1. BaZn(BO3)F [P-6]: HSE06 energy of formation -2.7 eV per atom
2. rock-salt silver monochloride: DD-r2SCANH with spin-orbit coupling excess of the least direct gap over the band gap by DD-r2SCANH 2.25 eV